Simulation summary

Experimentally, Mn3O4 (I41/amd) has a thermal conductivity of 7.23 W/(m K) (ceramic, 310.9 K, bulk density 4.21 g/cm3) and a thermal conductivity of 7.23 W/(m K) (ceramic, 310.9 K, bulk density 4.21 g/cm3, not fully dense). At the DFT-HSE06 level, Mn3O4 [I41/amd] (temperature: 300) (remark: without scattering by spins) shows a lattice thermal conductivity in its best direction at 300 K by the Boltzmann equation in HSE06 of 15.52 W/(m K), a mean lattice thermal conductivity with one isotope of each element at 300 K by the Boltzmann equation in HSE06 of 12.99 W/(m K), a lattice thermal conductivity along a at 300 K by the Boltzmann equation in HSE06 of 15.52 W/(m K), a lattice thermal conductivity along b at 300 K by the Boltzmann equation in HSE06 of 15.52 W/(m K) and a lattice thermal conductivity along c at 300 K by the Boltzmann equation in HSE06 of 7.91 W/(m K). At the DFT-HSE06 level, CaAs2P [P-1] (temperature: 300) shows a lattice thermal conductivity in its best direction at 300 K by the Boltzmann equation in HSE06 of 4.41 W/(m K), a mean lattice thermal conductivity with one isotope of each element at 300 K by the Boltzmann equation in HSE06 of 3.25 W/(m K), a share of the heat-carrying phonons' scattering that is by four-phonon collisions at 300 K by the Boltzmann equation in HSE06 of 7.7 %, a free path beyond which half of the heat is carried at 300 K by the Boltzmann equation in HSE06 of 17.4 nm, a lattice thermal conductivity along a at 300 K by the Boltzmann equation in HSE06 of 2.49 W/(m K) and a lattice thermal conductivity along b at 300 K by the Boltzmann equation in HSE06 of 3.16 W/(m K).